Simulation summary

According to PBE+D3(BJ), a freestanding sheet of ordered In0.5Ga0.5Se (space group Pmn2_1) (thickness of 2 layers) has a cleavage energy of 0.30 J/m².